Simulation summary

- orthorhombic Na₂In₃SnPb₂ in Pmmm: PBE+D3(BJ) density of states within about 0.4 eV of the Fermi energy 0.498 states/eV per atom